hydrogen-terminated silicon (110) with one Si-H bond per top-layer atom, etch step (*Si)(*SiH)2Si• + Br2(g) → (*Si)(*SiH)2SiBr + Br(g) (the dangling bond taking Br from Br2), in-plane cell area of 1.25 nm² | RPBE//r²SCAN+rVV10 (remark: r2SCAN+rVV10 missed its lab check on barriers; no saddle was found; semilocal DFT tends to lower or remove radicals' barriers) | overall activation barrier including desorption (largest uphill energy difference from any state to a later one): 0.27 eV